BeCu2GeSe4 (I-42m) by vdW-DF3-opt2 => density of states within about 0.4 eV of the Fermi level 0.237 states/eV per atom